Computed values

According to optB88-vdW//rev-vdW-DF2, the elementary step SiH2I2* → SiHI2* + H* on CoSi(100) (Co/Si termination, I precoverage 5.1 nm⁻²) (periodic surface cell of 1.17 square nanometres) (remark: the same calculation in rev-vdW-DF2 missed its lab check on clean surfaces' barriers; the layer rearranges into a higher form than its reference, and a lower one may exist; the search may have missed a lower arrangement of the layer) has a reverse activation barrier from the separately adsorbed products of 0.23 eV.